At the hybrid DFT (HSE06) level, Au2SSe in Cm, #8 shows an electronic dielectric constant of 11.1, a n of 3.33, a refractive index anisotropy (Δn) of 1.330, a sub-bandgap reflectance of 0.290 and an electronic polarizability of 16.6 Å³ per formula unit.